amorphous InGaZnO4, O atom (bonded to 2 In and 2 Zn at 1.99 to 2.22 Å), defect-free, quenched sample 4; LAK on r2SCAN geometries (remark: such values missed their lab check; a learned potential made the glass); quadrupole coupling C_Q of ¹⁷O: 1.80 MHz